DFT results

We ran DFT (PBEsol) on Na replacing Rb (Na$_{Rb}$) in RbICl (P$\bar{1}$) (1 out of 10) and found that its lattice constant a is 4.517 Å, its lattice constant b is 4.542 Å, its lattice constant c is 11.58 Å, its mean distance from the doped site to its 5 nearest neighbours is 2.889 Å and its change in volume per atom is -2.685 %.
We ran DFT (r2SCAN) on Sn replacing As (Sn$_{As}$) in LaAuAs (P6$_{3}$/mmc) (1 out of 8) and found that its lattice constant a is 4.444 Å, its lattice constant c is 8.542 Å, its mean distance from the doped site to its 3 nearest neighbours is 2.621 Å and its change in volume per atom is 1.769 %.
We ran DFT (r2SCAN) on Ru replacing Nb (Ru$_{Nb}$) (next to 2 Au and 12 Nb) in Nb$_{3}$Au$_{2}$ (I4/mmm) (1 out of 15) and found that its lattice constant a is 3.381 Å, its lattice constant c is 15.28 Å, its mean distance from the doped site to its 14 nearest neighbours is 3.006 Å and its change in volume per atom is -1.268 %.
When Ta replacing Ti (Ta$_{Ti}$) in TiNbCo$_{4}$Al$_{2}$ (P$\bar{4}$m2) (1 out of 4) is calculated with DFT (r2SCAN), the lattice constant a is 3.551 Å, the lattice constant c is 8.035 Å, the mean distance from the doped site to its 12 nearest neighbours is 2.626 Å and the change in volume per atom is 0.613 %.
When P replacing S (P$_{S}$) (site 2 of 3) in Sr$_{2}$Hf$_{3}$S$_{8}$ (C2/m) (1 out of 16) is calculated with hybrid DFT (HSE06), the lattice constant a is 14.39 Å, the lattice constant b is 7.590 Å, the lattice constant c is 6.474 Å, the mean distance from the doped site to its 2 nearest neighbours is 2.573 Å and the change in volume per atom is 0.402 %.
When Pb replacing In (Pb$_{In}$) (site 1 of 2) in Sc$_{12}$In$_{3}$Sn (P4/mmm) (1 out of 6) is calculated with DFT (r2SCAN), the lattice constant a is 4.525 Å, the lattice constant c is 18.10 Å, the mean distance from the doped site to its 12 nearest neighbours is 3.219 Å and the change in volume per atom is 0.231 %.
We ran hybrid DFT (HSE06) on Ag$_{2}$HgBr$_{4}$ (silver tetrabromomercurate) (Fmm2) and found that its lattice constant a is 8.911 Å, its lattice constant b is 8.906 Å, its lattice constant c is 12.15 Å, its density is 5.071 g/cm³, its mean distance to the nearest neighbour is 2.676 Å and its mean distance from Hg to its 4 nearest neighbours is 2.657 Å.
When Cl replacing Se (Cl$_{Se}$) in MgCd$_{6}$SeTe$_{6}$ (R3m) (1 out of 4) is calculated with DFT (r2SCAN), the lattice constant a is 4.613 Å, the lattice constant c is 78.39 Å, the mean distance from the doped site to its 4 nearest neighbours is 3.046 Å and the change in volume per atom is 1.430 %.
When Ge replacing S (Ge$_{S}$) (site 2 of 3) in TiS$_{3}$ (titanium trisulfide) (P2$_{1}$/m) (1 out of 24) is calculated with r2SCAN+D3(BJ), the lattice constant a is 4.974 Å, the lattice constant b is 3.383 Å, the lattice constant c is 9.010 Å, the mean distance from the doped site to its nearest neighbour is 2.235 Å and the change in volume per atom is 1.176 %.
We ran DFT (r2SCAN) on Sb replacing As (Sb$_{As}$) in Sr$_{5}$Si$_{2}$As (Fmmm) (1 out of 4) and found that its lattice constant a is 11.54 Å, its lattice constant b is 11.55 Å, its lattice constant c is 15.42 Å, its mean distance from the doped site to its 10 nearest neighbours is 3.560 Å and its change in volume per atom is 1.419 %.
When SrCaSi$_{4}$ (P$\bar{3}$m1) is calculated with DFT (r2SCAN), the lattice constant a is 3.932 Å and the lattice constant c is 10.04 Å.
When Sr2Pd4ZnSi3 (P-4m2) is calculated with DFT (r2SCAN), the lattice constant a is 4.355 Å and the lattice constant c is 9.883 Å.